{"formula": "Cu2O", "sg": "Pn-3m", "case": "(111) surface, 9.8 Å film", "xc": "GGA-PBE", "remark": "doubtful: it includes the strain energy of another functional's geometry", "surface formation energy [J m⁻²]": 0.66}
{"formula": "(110) TiSiO4 surface", "sg": "I41md", "case": "8.8 Å film", "xc": "rigid-ion Morse (force field)", "surface formation energy [J m⁻²]": 1.54}
{"formula": "(110) IrRhAl2 surface", "sg": "P4/mmm", "case": "8.4 Å film", "xc": "optB88-vdW", "remark": "doubtful: it includes the strain energy of another functional's geometry", "surface formation energy [J m⁻²]": 1.94}
{"formula": "(11-20) ordered Ga0.25Al0.75N surface", "sg": "P3m1", "case": "7.9 Å film", "xc": "GGA-PBEsol", "remark": "doubtful: it includes the strain energy of another functional's geometry", "surface formation energy [J m⁻²]": 2.26}
{"formula": "(010) baddeleyite-type NbNO surface", "case": "7.5 Å film", "xc": "r²SCAN", "remark": "doubtful: it includes the strain energy of another functional's geometry", "surface formation energy [J m⁻²]": 3.02}
{"formula": "(010) CdAl2SnSb4 surface", "sg": "Cm", "case": "6.7 Å film", "xc": "GGA-PBEsol", "surface formation energy [J m⁻²]": 0.52}
{"formula": "ScAuGe", "sg": "P63mc", "case": "(10-10) surface, 3.7 Å film", "xc": "GGA-PBEsol", "surface formation energy [J m⁻²]": 1.59}
{"formula": "(11-20) RuIr surface", "sg": "P-6m2", "case": "6.8 Å film", "xc": "GGA-PBE", "remark": "doubtful: it includes the strain energy of another functional's geometry", "surface formation energy [J m⁻²]": 3.35}
{"formula": "(110) L10 FePd surface", "case": "3.8 Å film", "xc": "MEAM (force field)", "surface formation energy [J m⁻²]": 2.02}
{"formula": "RhCuAl4", "sg": "I422", "case": "(100) surface, 12.1 Å film", "xc": "PET-OMAD-S (machine-learned potential)", "surface formation energy [J m⁻²]": 1.67}
{"formula": "(010) ordered NbAs0.5P0.5 surface", "sg": "Imm2", "case": "6.8 Å film", "xc": "GGA-PBE", "remark": "doubtful: it includes the strain energy of another functional's geometry", "surface formation energy [J m⁻²]": 2.36}
{"formula": "(100) ordered NiGe0.5Si0.5 surface", "sg": "Pmn21", "case": "5.1 Å film", "xc": "LDA", "surface formation energy [J m⁻²]": 2.15}
{"formula": "(001) rock-salt LuBi surface", "sg": "Fm-3m", "case": "15.3 Å film", "xc": "r²SCAN", "remark": "doubtful: it includes the strain energy of another functional's geometry", "surface formation energy [J m⁻²]": 0.51}
{"formula": "(111) NiSi2 surface", "sg": "Fm-3m", "case": "12.4 Å film", "xc": "LDA", "remark": "doubtful: it includes the strain energy of another functional's geometry", "surface formation energy [J m⁻²]": 1.32}
{"formula": "(010) LaAu surface", "sg": "Cmcm", "case": "17.0 Å film", "xc": "PET-OMAD-S (machine-learned potential)", "surface formation energy [J m⁻²]": 0.61}
{"formula": "(111) Cu3Au-type MnPt3 surface", "case": "11.2 Å film", "xc": "optB86b-vdW", "remark": "doubtful: it includes the strain energy of another functional's geometry", "surface formation energy [J m⁻²]": 2.06}
{"formula": "(010) ordered Ga0.25Al0.75P0.25As0.75 surface", "sg": "Cm", "case": "8.0 Å film", "xc": "PET-OMAD-S (machine-learned potential)", "surface formation energy [J m⁻²]": 0.79}
{"formula": "(110) zinc-blende HgSe surface", "case": "19.9 Å film", "xc": "GGA-PBE", "surface formation energy [J m⁻²]": 0.14}
{"formula": "(010) In2Sn surface", "sg": "C2/m", "case": "8.4 Å film", "xc": "GGA-PBE", "remark": "doubtful: it includes the strain energy of another functional's geometry", "surface formation energy [J m⁻²]": 0.36}
{"formula": "(010) CoCuGeSi surface", "sg": "Pmn21", "case": "5.6 Å film", "xc": "WC", "remark": "doubtful: it includes the strain energy of another functional's geometry", "surface formation energy [J m⁻²]": 1.85}
{"formula": "Ta2WMo2", "sg": "C2/m", "case": "(100) surface, 19.6 Å film", "xc": "GGA-PBE", "surface formation energy [J m⁻²]": 2.95}
{"formula": "(110) MnPtAs surface", "sg": "F-43m", "case": "4.2 Å film", "xc": "MACE-MPA-0 (machine-learned potential)", "surface formation energy [J m⁻²]": 0.95}
{"formula": "(001) ordered Sn0.5Ge0.5O2 surface", "sg": "I41/a", "case": "10.7 Å film", "xc": "MS2", "remark": "doubtful: it includes the strain energy of another functional's geometry", "surface formation energy [J m⁻²]": 0.79}
{"formula": "(111) Al3Co surface", "sg": "Pm-3m", "case": "6.5 Å film", "xc": "MEAM (force field)", "surface formation energy [J m⁻²]": 1.15}
{"formula": "(11-20) ordered Cd0.5Zn0.5Se surface", "sg": "P3m1", "case": "4.1 Å film", "xc": "PET-MAD-S 1.6 (machine-learned potential)", "surface formation energy [J m⁻²]": 0.29}
{"formula": "Ge3C", "sg": "R3m", "case": "(11-20) surface, 3.6 Å film", "xc": "GGA-PBE", "remark": "doubtful: it includes the strain energy of another functional's geometry", "surface formation energy [J m⁻²]": 0.40}
{"formula": "(11-20) ordered GaP0.8As0.2 surface", "sg": "R3m", "case": "7.8 Å film", "xc": "PBE+D3", "remark": "doubtful: it includes the strain energy of another functional's geometry", "surface formation energy [J m⁻²]": 0.90}
{"formula": "InAl2N2P", "sg": "P3m1", "case": "(11-20) surface, 3.5 Å film", "xc": "GGA-PBEsol", "surface formation energy [J m⁻²]": 0.76}
{"formula": "(100) PbFCl-type SrFBr surface", "case": "4.2 Å film", "xc": "r²SCAN", "surface formation energy [J m⁻²]": 0.30}
{"formula": "InAlAsSb", "sg": "P3m1", "case": "(11-20) surface, 4.3 Å film", "xc": "PET-MAD-S 1.6 (machine-learned potential)", "surface formation energy [J m⁻²]": 0.48}
{"formula": "(110) Cs2SiF6 surface", "sg": "Fm-3m", "case": "6.3 Å film", "xc": "PET-OMAD-S (machine-learned potential)", "surface formation energy [J m⁻²]": 0.14}
{"formula": "(10-10) AuCuSn2 surface", "sg": "P-3m1", "case": "7.3 Å film", "xc": "PET-OMat-S (machine-learned potential)", "surface formation energy [J m⁻²]": 0.60}